alpha-carbon tetrafluoride [C2/c], scheme: MBD, parts: molecules / HSE06+TS / lattice energy in HSE06+TS 18.8 kJ/mol
BF₃ (boron trifluoride) [P6₃/m], scheme: MBD, parts: molecules / HSE06+TS (on r2SCAN+D3's structures) / lattice energy in HSE06+TS 21.4 kJ/mol